DFT results

The (100) surface plane of TaNb2O6 (space group P42/mnm) was studied in DFT-r2SCAN (remark: perhaps lowered by a distortion), where its surface energy equals 1.17 J/m2.
Within r2SCAN+U, ZnMo2O4 (space group Pnma) is found to have a formation energy of -1.84 eV/atom.
AuAlTe2 (space group I-42d) (temperature: 600, bands: hse06, carriers: electrons, doping: 19) was studied in perturbation theory (r2SCAN), where its electronic permittivity, as AMSET was given it equals 10.4.
Within DD-r2SCANH with spin-orbit coupling, MoSi2 (space group P6222) is found to have an excess of the least direct gap over the band gap by DD-r2SCANH of 0.14 eV.
LuCu6Ta7O22 (space group C2) was studied in r2SCAN+U, where its density equals 8.32 g/cm³ and its energy above competing phases equals 43 meV/atom.
Within phonons alone in r2SCAN, at 300 K, Y2AsSe (space group R-3m) (spin-orbit: if heavy) is found to have a phonon-limited resistivity at 300 K of 18.25 μΩ cm and a mean free path of electrons at 300 K in r2SCAN, with any correction for spin-orbit coupling of 9.6 nm.
Within DFT-r2SCAN, the (112) surface of Sc3Al8Ge (space group Pmmm) is found to have a surface energy of 1.22 J/m2.
Within DFT-r2SCAN, Sc8O7N (space group Fm-3m) is found to have a logarithmic mean energy of the phonons that couple in r2SCAN of 32.0 meV, a London penetration depth without defects in r2SCAN of 51 nm, a coherence length without defects in r2SCAN of 129 nm, a spread of the superconducting gap over the Fermi surface in r2SCAN of 54 %, a product of λ and the phonons' mean square energy in r2SCAN of 717 meV² and a depairing current density without defects of 30 MA/cm².
Within DFT-r2SCAN, TiNi (space group Fd-3m) (no spin) is found to have a density of 6.56 g/cm³, a cohesive energy of 5.00 eV/atom and a states at Fermi level of 0.824 per eV per atom. When TiNi (austenite, Pm-3m) is measured, the density is 6.45 g/cm³ (typical value for wire).
Within Boltzmann equation in r2SCAN, Cu4SnP10 (space group R3m) (temperature: 300) is found to have a mean lattice thermal conductivity at 300 K by the Boltzmann equation in r2SCAN of 2.31 W/(m K), a lattice thermal conductivity in its worst direction at 300 K by the Boltzmann equation in r2SCAN of 2.17 W/(m K), a ratio of the best direction's lattice thermal conductivity to the worst's at 300 K by the Boltzmann equation in r2SCAN of 1.19, a mean width of the phonons, as a share of their frequency, at 300 K by the Boltzmann equation in r2SCAN of 2.27 % and a share of the lattice thermal conductivity that is tunnelling between modes at 300 K by the Boltzmann equation in r2SCAN of 6.52 %.
Ni2CrWO8 (space group Pmma) was studied in DFT-r2SCAN, where its density equals 5.54 g/cm³, its energy above competing phases equals 47 meV/atom and its cohesive energy equals 5.40 eV/atom.
LiGeBS4 (space group I-4) (temperature: 300, grain: 20) was studied in DFT-HSE06, where its lattice thermal conductivity in its best direction at 300 K by the Boltzmann equation in HSE06 equals 14.12 W/(m K), its mean lattice thermal conductivity with one isotope of each element at 300 K by the Boltzmann equation in HSE06 equals 12.52 W/(m K), its share of the heat-carrying phonons' scattering that is by four-phonon collisions at 300 K by the Boltzmann equation in HSE06 equals 8.0 %, its free path beyond which half of the heat is carried at 300 K by the Boltzmann equation in HSE06 equals 81.2 nm, its lattice thermal conductivity along a at 300 K by the Boltzmann equation in HSE06 equals 11.29 W/(m K) and its lattice thermal conductivity along b at 300 K by the Boltzmann equation in HSE06 equals 11.29 W/(m K).
Within r2SCAN+rVV10, LiGaGe2Si5As2 (space group P1) is found to have a volume of 21.1 Å³/atom.
Within r2SCAN+rVV10, LaAcO2Te (space group Cmcm) is found to have a formation energy of -3.33 eV/atom.
Mg4(NO3)(OH)5F2 (space group P1) was studied in DFT-HSE06, where its calculated least direct gap equals 5.34 eV.
Al2RhTa3O6F12 (space group P-3) was studied in r2SCAN+rVV10, where its net magnetic moment equals 0.00 μB/atom.
Ti3Nb3SbTe13 (space group R3m) (temperature: 600, bands: hse06, doping: 21) was studied in Boltzmann transport at a constant relaxation time (r2SCAN's bands fitted to HSE06's, with spin-orbit coupling), where its Seebeck coefficient with 10²¹ electrons per cm³ at 600 K from the bands alone equals -70 μV/K, its conductivity mass with 10²¹ electrons per cm³ at 600 K equals 1.27 mₑ, its complexity factor with 10²¹ electrons per cm³ at 600 K equals 0.9, its peak power factor with electrons at 600 K for 10 fs equals 22.6 μW/(cm K²), its peak power factor with electrons at 600 K for 10 fs along the best axis equals 28.0 μW/(cm K²) and its ratio of the best axis's peak power factor with electrons at 600 K to the worst axis's at that doping equals 1.4.
Within DFT-r2SCAN, CdMn5Al4As4Se6 (space group Pm) is found to have a density of 4.33 g/cm³, an energy above competing phases of 12 meV/atom and a cohesive energy of 3.70 eV/atom.
half-Heusler HfCoSb (space group F-43m) was studied in r2SCAN with the gap of HSE06, with independent particles, where its film's extinction coefficient k at 365 nm equals 2.45 and its film's refractive index n at 365 nm equals 4.68.
Within phonons alone in r2SCAN, at 300 K, CoNi3Be4 (space group Im-3m) is found to have a mean free path of electrons at 300 K in r2SCAN of 43.9 nm.
Within an optimally tuned hybrid (PBE-based), Cu3TaTe4 (space group P-43m) is found to have a tuned share of exact exchange at short range of 24.8 % and a spread of the Wannier function that it's tuned on of 3.53 Å².
Within r2SCAN+rVV10, Li3TaTe4 (space group P-43m) is found to have a volume of 34.6 Å³/atom.
Within HSE06, of the electrons alone, at long wavelengths, post-aragonite BaCO3 is found to have a birefringence of 0.166 and a refractive index of 1.712. As measured, BaCO3 (Pnma) has a refractive index of 1.6 (pigment). As measured, BaCO3 (witherite, Pnma) has a size of the birefringence of 0.148 (at 589 nm, gamma minus alpha).
Within Boltzmann equation in PET-MAD, on a structure that the potential relaxed and DFT didn't, 3R-YCuO2 (temperature: 300) is found to have a mean lattice thermal conductivity at 300 K by the Boltzmann equation in a learned potential of 21.27 W/(m K), a lattice thermal conductivity in its best direction at 300 K by the Boltzmann equation in a learned potential of 24.97 W/(m K), a lattice thermal conductivity in its worst direction at 300 K by the Boltzmann equation in a learned potential of 19.42 W/(m K), a ratio of the best direction's lattice thermal conductivity to the worst's at 300 K by the Boltzmann equation in a learned potential of 1.29, a mean lattice thermal conductivity with one isotope of each element at 300 K by the Boltzmann equation in a learned potential of 21.48 W/(m K) and a mean width of the phonons, as a share of their frequency, at 300 K by the Boltzmann equation in a learned potential of 1.66 %.